Computed values

crystal; space group; system; method; result
HfTi2SSe5; P3m1; -; r2SCAN+D3(BJ); DOS within ~0.2 eV of EF 0.155 states/eV per atom
RhRu4Ni3 intermetallic; No. 10; -; r2SCAN+rVV10; ΔHf 0.18 eV per atom
Sr6AgIn; I4/mmm; -; PBEsol; volume 41.0 Å³/atom
Sc2InGa2N5; P-1; P-1 order with 56% unlike pairs; B3LYP; calculated Eg 3.39 eV
silver copper iodide (AgCu2I4); No. 111; +2% biaxial strain in the (110) plane, other dimensions held; vdW-DF3-opt2; DOS within ~0.2 eV of EF 0.819 states/eV per atom
Co2ZrSi2; I4/mmm; -; PBEsol; DOS within ~0.2 eV of EF 0.519 states/eV per atom
strontium nickel tantalum oxide (Sr2NiTaO6); No. 225; -; PBEsol; bulk modulus B 176 GPa
molybdenum tungsten antimonide (MoWSb3); No. 8; at 2 GPa; SOGGA11; volume 21.1 Å³/atom
ScTa2Ga4 intermetallic; No. 139; on the lattice of ScV2Ga4; AM05; DOS within ~0.2 eV of EF 0.389 states/eV per atom
TaHfS2Se2; No. 12; -; rev-vdW-DF2; ΔHf -1.22 eV per atom
tantalum cobalt palladium germanide (Ta3CoPd2Ge3); No. 38; -; PBEsol; DOS within ~0.2 eV of EF 0.733 states/eV per atom
silver aluminum oxide (AgAlO2); No. 194; +4.5% shear strain between [0001] and [11-20]; AM05; me* 0.47 mₑ